Simulation summary

bare W(110) surface, Ti atom (in Cl3Ti; bonded to 3 Cl, and to 4 W of the surface) of the adsorbed product of the step TiCl4 → TiCl3* + Cl*, coverage = 0.88/nm2 by r²SCAN+rVV10 (remark: the product may have lower forms) → shortest bond length Ti-Cl 2.22 Å, longest bond length Ti-Cl 2.34 Å, shortest bond length Ti-W (to the surface) 2.64 Å, longest bond length Ti-W (to the surface) 3.27 Å, height above the adsorbate-free surface's top heavy atom 2.3 Å